Computed values

Ag2 Ba2 Cl2 Se1 Te1 (P4mm)
functional: PBEsol
cell volume per atom: 26.5 Å³/atom

Al2 Pd1 (Fm-3m), +3.6% biaxial strain in (001), no Poisson relaxation
functional: r2SCAN
electronic DOS in a window of about ±0.2 eV centered on the Fermi energy: 0.384 states/eV per atom
mean Fermi speed: 10.79 10⁵ m/s
strain energy: 33.47 meV/atom
half-trace of the in-plane stress tensor (compression negative): 7.967 GPa

Ga4 P1 Sb3 (P-43m), -4.5% uniaxial deformation along [111], cell otherwise fixed
functional: CHGNet 0.3.0 (machine-learned potential)
frequency of the lowest Γ-point optical mode (negative values denote imaginary frequencies): 31.58 cm⁻¹

Pt4 Zn1 (I4/m)
functional: MACE-MPA-0 (machine-learned potential)
second-order elastic constant C44: 73.09 GPa
Poisson's ratio ν_H in the Hill approximation: 0.378
aggregate compressional wave velocity V_P: 3.942 km/s
polycrystalline transverse sound velocity: 1.746 km/s
Debye temperature Θ_D from the average sound velocity: 236.5 K